Computed values

crystal  symmetry  system  theory  remark  result
Si(100)-2×1 with the dangling bond of every dimer atom saturated by one Cl  -  etch step (*Si)2(*SiCl)SiCl + NH3(g) → (*Si)2(*SiCl)Si(NH2) + HCl(g) (NH3 replacing Cl), 1.18 nm² supercell  HSE06-D3(BJ)//r2SCAN+rVV10 with a ωB97M-V cluster correction  r2SCAN+rVV10 missed its lab check on barriers; a higher saddle may lie on the way; the saddle covers only a later part of the step; the saddle covers only part of the step  activation energy of the reverse reaction starting from the adsorbed products 0.26 eV
clean Rh(111)  -  surface Rh atom (bonded to 9 Rh, and to P of the adsorbate; 0.1 Å above the adsorbate-free surface's top heavy atom) beside reacted PH3 (split into HP (on Rh) and 2 × H (on Rh)), adsorption density 1.01 nm⁻²  r2SCAN+rVV10  other products may be lower  minimum bond distance r_min(Rh–Rh) 2.61 angstrom; Rh-Rh bond length (max) 2.80 angstrom; substrate–adsorbate bond distance d(Rh–P) 2.20 angstrom
initially clean TiN(100) with 11.2 nm⁻² N exchanged for O  -  surface unit cell of 0.71 nm²  r2SCAN+rVV10  the slab may be too thin  number of cleaved back bonds in the supercell 0.0
aluminum nitride  -  point defect V_Al, ground-state configuration in each charge state  HSE06 hybrid DFT  not checked against measurements  relaxation volume in charge state -2 with the Fermi level at the valence band maximum 5.7 Å^3; defect relaxation volume in charge state -2 at EF = E_CBM -8.3 Å^3; strain derivative of the defect formation energy, dE_f/dε, for biaxial tension in the (001) plane, q = -2, EF at the VBM -342 meV/%; rate of change of the formation energy with uniaxial-stress tensile strain along [100], q = -2, Fermi energy at the valence band edge, lowest value over orientations -139 meV/%; max. dE_f/dε over orientations (uniaxial stress ∥ [100], tensile ε > 0, q = -2, EF = E_VBM) -113 meV/%
α-alumina  R-3c, no. 167  nearest-neighbor Ge_Al–V_Al pair, lowest-energy state along the hop path  HSE06 hybrid DFT  a rival form or path lies close; not checked against measurements  relaxation volume in charge state -2 with the Fermi level at the valence band maximum 6.1 Å^3; defect relaxation volume in charge state -2 at EF = E_CBM -10.3 Å^3
model SiOCH: methylated a-SiO2, 2.8 Si-CH3 nm⁻², 1.4 OH nm⁻²  -  reaction O-H* + Mo(MeCp)(CO)2(NO) → O-Mo(CO)2(NO)* + MeCpH (Mo(MeCp)(CO)2(NO) = dicarbonyl(methylcyclopentadienyl)(nitrosyl)molybdenum), 1.45 nm² slab cell, gas phase at 10 Pa  transition-state theory on HSE06-D3(BJ)//r2SCAN+rVV10  r2SCAN+rVV10 missed its lab check on sticking probabilities; one patch of a glass that a learned potential made; the slab may have a lower form  Arrhenius activation energy for reaction from the adsorbed state (250 °C) 1.30 eV; log10 of the surface reaction rate constant relative to the adsorbed state, k in s⁻¹, T = 250 °C 0.0; log kb (base 10, backward reaction, s⁻¹) at 250 °C 8.6; log10 of the reaction probability per surface collision at 250 °C -10.9
hexagonal rhodium monoboride  -  after r2SCAN structural relaxation  r2SCAN + SOC  -  ρ₀λ product along a (constant mean free path approximation) 22.7 ×10⁻¹⁶ Ω m²; ρλ along the c axis at constant λ 13.3 ×10⁻¹⁶ Ω m²; ρλ (constant λ, from direction-averaged σ) 18.4 ×10⁻¹⁶ Ω m²
BH2N(CH3)2* → N(CH3)2* + BH2* on Mo(110)  -  -  optB88-vdW//rev-vdW-DF2  the same calculation in rev-vdW-DF2 missed its lab check  activation energy (Ea) relative to the adsorbed reactant state 1.22 eV; energy of the activated complex relative to the reactant in the gas phase -1.17 eV
amorphous InGaZnO4 of low density (5.24 g/cm³)  -  O atom (bonded to 2 Ga and 1 Zn at 1.81 to 1.92 Å), defect-free, quenched sample 5  LAK on r2SCAN geometries  such values missed their lab check; a learned potential made the glass  oxygen-17 quadrupolar coupling C_Q 5.23 MHz
amorphous In-Ga-Zn oxide (In:Ga:Zn = 1:1:2)  -  Zn atom (bonded to 4 O; 3.71 Å from the defect) at interstitial H (charge +1; as a hydroxyl; nearest metals Zn at 2.2 Å, Zn at 2.4 Å, Zn at 2.5 Å, Ga at 2.5 Å and In at 2.7 Å)  r2SCAN meta-GGA  not checked against measurements; a learned potential made the glass; without the cell's charged background, about 0.2 eV higher per unit of positive charge; with the core hole its sign may differ  initial-state Zn 1s core-level binding energy shift relative to the Zn average in the defect-free film -0.07 eV; initial-state ΔBE(Zn 1s) vs. the same atom without the defect 0.24 eV
fcc Cu bicrystal boundary of Σ3 asymmetric tilt type, (11 11 -7)∥(-1 -1 17), tilt axis [1-10]  -  -  r2SCAN + Landauer transport  this method missed its lab check  RA product 0.120 fΩ m²; mean electron reflectance with the (11 11 -7) grain as the incident side 12.4 %; mean electron reflectance with the (-1 -1 17) grain as the incident side 11.2 %; specific Landauer conductance (per unit area) 0.9879 ×10¹⁵ S/m²
AlCl3 adsorbed on fluorinated bixbyite Y2O3(111), with 3.1 bridging F per nm²  -  coverage 0.52 per nm², intact  RPBE-D3//r2SCAN+rVV10  not checked against measurements  adsorption energy with respect to 1/2 Al2Cl6(g) -2.40 eV
In-Zn-O in the amorphous phase (In:Zn at. ratio 1:1)  -  O atom (neighbours Zn at 1.97 Å (which has 4 O), In at 2.17 Å (6 O), In at 2.17 Å (6 O), In at 2.22 Å (5 O)), defect-free, melt-quenched sample 3  r2SCAN ΔSCF  not checked against measurements; a learned potential made the glass  O 1s chemical shift in binding energy, referenced to the average of all O sites in the defect-free film -0.07 eV
fluorinated anatase TiO2(101), with 10.3 F per nm²  -  reaction Ti* + 4 F* + 3 Sn(acac)2(g) → Ti vacancy + TiF(acac)3(g) + 3 SnF(acac)(g) at a top Ti atom (originally bonded to 4 O and 2 F), 1.16 nm² cell  rev-vdW-DF2//r2SCAN+rVV10  r2SCAN+rVV10 missed its lab check on which materials etch  overall reaction energy per atom removed 3.06 eV
gaseous Mo(NtBu)F⁺  -  cation of: (tert-butylimido)fluoromolybdenum  ωB97M-V//ωB97X-D3(BJ)  -  spin multiplicity of the ground state 3
tetragonal niobium trialuminide  I4/mmm, no. 139  O interstitial migration  r2SCAN+rVV10 on rescaled r2SCAN geometries  not checked against measurements  activation barrier for 3D migration neglecting zero-point vibrational energy 1.38 eV; ZPE-corrected 3D migration barrier (ZPE from r2SCAN) 1.40 eV
a-In–Ga–Zn–O with cation ratio In:Ga:Zn = 2:1:2  -  O atom (bonded to 3 In; 3.03 Å from the defect) at an O vacancy (charge +2; the missing O was bonded to 2 In and 1 Zn; nearest metals In at 2.1 Å, In at 2.4 Å, Zn at 2.7 Å, Ga at 3.1 Å and Zn at 3.4 Å)  r2SCAN meta-GGA  not checked against measurements; a learned potential made the glass; without the cell's charged background, about 0.2 eV higher per unit of positive charge; with the core hole its sign may differ  initial-state O 1s core-level binding energy shift relative to the O average in the defect-free film 0.12 eV; initial-state ΔBE(O 1s) vs. the same atom without the defect 0.50 eV
amorphous Ga2O3  -  O atom (bonded to 3 Ga; 3.39 Å from the defect) (the higher in coupling of 2 such) at interstitial H (charge -1; as a hydroxyl; nearest metals Ga at 2.0 Å, Ga at 2.5 Å, Ga at 2.5 Å, Ga at 3.1 Å and Ga at 3.7 Å)  LAK on r2SCAN geometries  such values missed their lab check; a learned potential made the glass; metals trap two of the electrons, and in HSE06 such forms are almost never as stable as charge +1  oxygen-17 quadrupolar coupling C_Q 5.31 MHz
CH2CN adsorbed on (111)-oriented NiSi with Ni/Si termination after predeposition of 13.0 Si atoms/nm²  -  1.16 nm² surface supercell  optB88-vdW//rev-vdW-DF2  the same calculation in rev-vdW-DF2 missed its lab check on clean surfaces  formation energy referenced to gas-phase CH4, NH3 and H2 2.05 eV; ΔE_ads relative to the clean surface (positive = weaker adsorption) 0.09 eV
Cl substituting for Si at the coincidence interface of tetragonal MoSi2(110) with β-Si3N4(0001)  -  substitutional on Si (1.0 Å from the interface plane, one solute per 0.53 nm²), 3:1 commensurate cells, misorientation 29.9°, Si3N4 strains 3.1% and 2.8%  r2SCAN meta-GGA  not checked against measurements; an idealized interface, with no sites tried inside the Si3N4  energy of the segregated solute minus that of the solute on a substitutional site in bulk MoSi2 -2.53 eV
H-passivated Si(001)-2×1, except at the reaction site, with a single subsurface C atom just below that site  -  reaction Cl* + H* → HCl(g) (recombinative desorption) at the two atoms of one dimer (Si-Cl and Si-H), surface cell area 2.36 nm²  RPBE//r2SCAN+rVV10  not checked against measurements  reaction energy to the separated products 2.49 eV; reaction energy to the adsorbed products, before desorption 2.43 eV; desorption energy of the gaseous product 0.06 eV
the gas-phase reaction GaCl3(OH2) → GaCl3 + H2O  -  -  ωB97M-V//PBE0-D3(BJ)  this method missed its lab check  bond-breaking enthalpy at 298 K 79.0 kJ/mol; reaction Gibbs free energy at 298 K and 1 bar 42 kJ/mol; reaction Gibbs free energy at 500 K and 1 bar 16 kJ/mol; reaction Gibbs free energy at 700 K and 1 bar -8 kJ/mol
Ga-Zn-O in the amorphous phase (Ga:Zn at. ratio 5:1)  -  Zn atom (bonded to 4 O; 3.23 Å from the defect) at an O vacancy holding one H (charge +1; as H on metal; the missing O was bonded to 3 Ga; nearest metals Ga at 1.8 Å, Ga at 2.0 Å, Ga at 2.0 Å, Zn at 3.2 Å and Ga at 3.4 Å)  r2SCAN meta-GGA  not checked against measurements; a learned potential made the glass; includes a lasting rearrangement of the glass; without the cell's charged background, about 0.2 eV higher per unit of positive charge; with the core hole its sign may differ  initial-state Zn 1s core-level binding energy shift relative to the Zn average in the defect-free film 0.34 eV; initial-state ΔBE(Zn 1s) vs. the same atom without the defect 0.25 eV
amorphous In-Ga-Zn oxide (In:Ga:Zn = 2:1:1)  -  Zn atom (bonded to 5 O at 1.88 to 2.27 Å), defect-free, quenched sample 5  HSE06 on r2SCAN geometries  such values missed their lab check; a learned potential made the glass  QCC C_Q for Zn-67 -26.1 MHz